## CO adsorbed on Rh(111) precovered with 4.0 CO per nm², 1.01 nm² cell
optB88-vdW//rev-vdW-DF2 results
remark: the same calculation in rev-vdW-DF2 missed its lab check on clean surfaces
binding energy to the surface (negative if bound): -1.88 eV
ΔΔE_ads vs. clean surface (positive = weaker binding): 0.12 eV

## MeNH2 adsorbed on Si(100)-(2×1), with one OH and one H on each dimer, and every OH on the same side of the row, coverage 0.85 per nm², intact
ωB97M-V//r2SCAN+rVV10 results
remark: not checked against measurements
ΔE_ads (negative means binding): -0.72 eV

## adsorbed MoCl5 on a bare α-Al2O3 (0001) surface, coverage 0.73 per nm², intact
rev-vdW-DF2//r2SCAN+rVV10 results
remark: not checked against measurements; partly dissociated, with a bond stretched by over 18%; at best metastable, as a reacted form is lower in r2SCAN+rVV10; a bond of the surface opens
ΔE_ads (negative means binding): -2.90 eV

## H2 adsorbed on Ru(0001) precovered with 1.3 chd per nm², 1.59 nm² cell, chd: 1,3-cyclohexadiene
r2SCAN+rVV10//rev-vdW-DF2 results
remark: the same calculation in rev-vdW-DF2 missed its lab check on clean surfaces; the search may have missed a lower arrangement of the layer
binding energy to the surface (negative if bound): -0.65 eV

## atomic Br on C-precovered Mo(110) (8.9 C/nm²), 1.12 nm² cell
optB88-vdW//rev-vdW-DF2 results
remark: the same calculation in rev-vdW-DF2 missed its lab check on clean surfaces; the surface itself rearranges; the layer rearranges into a lower form than its reference; the layer has a lower arrangement that the search missed; may include a further rebuilding of the surface
binding energy to the surface (negative if bound): -4.12 eV
ΔΔE_ads vs. clean surface (positive = weaker binding): -0.11 eV

## SiMe(OMe)3 adsorbed on α-cristobalite SiO2(101) with 4.9 single silanols per nm², coverage 0.61 per nm², intact
ωB97M-V//r2SCAN+rVV10 results
remark: the same calculation in r2SCAN+rVV10 missed its lab check
ΔE_ads (negative means binding): -1.10 eV

## W(CO)6 adsorbed on hydroxylated monoclinic HfO2(-111) with 2.3 × 10¹⁴ terminal and 2.3 × 10¹⁴ bridging OH per cm², coverage 0.76 per nm², intact
ωB97M-V//r2SCAN+rVV10 results
remark: not checked against measurements; a bond of the surface opens
ΔE_ads (negative means binding): -1.08 eV

## PCl3 on β-Si3N4(0001) with surface coverages of 6.0 NH2/nm² and 6.0 NH/nm², coverage 0.67 per nm², intact
r2SCAN+rVV10 results
remark: not checked against measurements
ΔE_ads (negative means binding): -0.80 eV

## 1,3-dimethylimidazol-2-ylidene adsorbed on bare α-MoO3(010), coverage 0.77 per nm², intact
HSE06-D3//r2SCAN+rVV10 results
ΔE_ads (negative means binding): -2.84 eV

## HCl adsorbed on CoAl(110) exposing both Al and Co atoms
RPBE//rev-vdW-DF2 results
remark: the same calculation in rev-vdW-DF2 missed its lab check
binding energy to the surface (negative if bound): -0.01 eV

## octafluorocyclobutane adsorbed on bare Cu2O(111), coverage 0.81 per nm², intact
RPBE-D3//r2SCAN+rVV10 results
remark: not checked against measurements; the surface is metastable, as it has a lower form
ΔE_ads (negative means binding): -0.26 eV

## SiMe3F adsorbed on bare TiN(100), coverage 0.86 per nm², intact
r2SCAN+rVV10 results
remark: this method missed its lab check
ΔE_ads (negative means binding): -0.78 eV

## Co(acac)2 adsorbed on Co/Si-terminated CoSi(100) precovered with 15.4 Si per nm², 1.56 nm² cell, acac: acetylacetonate
rev-vdW-DF2 results
remark: this method missed its lab check on clean surfaces; the surface itself rearranges; the layer is metastable
binding energy to the surface (negative if bound): -2.18 eV
ΔΔE_ads vs. clean surface (positive = weaker binding): 0.72 eV